Calculated properties

r²SCAN gives Ga₆Cr₆Hf in Imm2 an average volume per atom of 15.5 Å^3/atom.
r²SCAN gives PuBrF in P4/nmm a theoretical E_gap with SO coupling of 0.00 eV.